Compound & Space group & Theory & Shear modulus [GPa] & Young's modulus [GPa] \\
\hline
Heusler Co2TaAl & - & DFT (PBEsol) & 109 & 281 \\
orthorhombic CuFeGaRhO5 & Cmc21 & r²SCAN+U+rVV10 & 50 & 135 \\
cubic Ti6V9Al & Pm-3m & DFT (r2SCAN) & 72 & 180 \\
monoclinic CrSi2O5 & C2/m & r²SCAN+U+rVV10 & 23 & 56 \\
cubic Ti2VAl & Fm-3m & DFT (r2SCAN) & 62 & 159 \\
rhombohedral VMo2C2 & R-3m & DFT (PBEsol) & 137 & 356 \\
cubic MoMn & Pm-3m & DFT (r2SCAN) & 44 & 121 \\
orthorhombic GeP2 & Pbam & DFT (r2SCAN) & 16 & 38 \\
monoclinic Tl5Y3S12 & C2/m & DFT (r2SCAN) & 19 & 49 \\
rhombohedral Zn11Fe2O14 & R3m & r²SCAN+U & 46 & 125 \\
orthorhombic FeAsTe & Pbca & DFT (r2SCAN) & 100 & 234 \\
rhombohedral Mn2CuBe7Al2 & R-3m & DFT (PBEsol) & 126 & 292 \\
rhombohedral WReC2 & R-3m & DFT (r2SCAN) & 183 & 464 \\
CsCl-type VRu & - & DFT (r2SCAN) & 100 & 264 \\
Ni4Al6O15(BO3) & Pm & DFT (r2SCAN) & 107 & 269 \\
kesterite Ag2ZnSiS4 & - & r²SCAN+rVV10 & 16 & 45 \\
monoclinic ZnAl2Se4 & C2/m & DFT (r2SCAN) & 27 & 67 \\
tetragonal PdCd & P4/mmm & r²SCAN+rVV10 & 49 & 132 \\
monoclinic CoOF & P21/m & r²SCAN+U+rVV10 & 43 & 106 \\
CaFe2O4 & P1 & DFT (r2SCAN) & 38 & 100 \\
rhombohedral Ti2C & R-3m & DFT (r2SCAN) & 68 & 176 \\
trigonal Sr7Ni2Pd15 & P-3m1 & DFT (r2SCAN) & 37 & 98 \\
Na4CuHgO3 & P4/mmm & DFT (r2SCAN) & 17 & 46 \\
orthorhombic Mn3Co & Immm & DFT (r2SCAN) & 68 & 170 \\
defect chalcopyrite CdGa2Te4 & - & DFT (r2SCAN) & 18 & 44 \\
monoclinic MnScO3 & Cc & DFT (r2SCAN) & 72 & 189 \\
orthorhombic Zr3Co3GaSi2 & Pnma & DFT (r2SCAN) & 87 & 219 \\
tetragonal SrIrGa & P4/nmm & DFT (r2SCAN) & 34 & 82 \\
monoclinic Ni2P2O7 & C2/c & r²SCAN+U & 51 & 127 \\
norbergite-type Fe3BO6 & - & r²SCAN+U & 94 & 244 \\
trigonal KNa2Sc2TiSe6 & P31m & DFT (r2SCAN) & 31 & 76 \\
tetragonal MnAlSi & P4/nmm & DFT (r2SCAN) & 158 & 369 \\